Calculated properties

We ran DD-PBE0 on self-trapped holes (a peroxide at charge +2) in amorphous In-Ga-Zn oxide (In:Ga:Zn = 1:1:4) (remark: a learned potential made the glass; not checked against measurements, and a related check on crystals missed) and found that its standard deviation over sites at the top of the valence band of the transition level (+2/0) is 0.25 eV and its standard deviation over sites at the top of the valence band of the transition level above valence band (+2/0) is 0.23 eV.